La₅In₂As [I4/mcm], Ge replacing As (Ge(As)), site fraction 1/4 / r2SCAN+SOC (remark: doubtful: it includes the strain energy of another functional's geometry) / substitutional energy 1.0 eV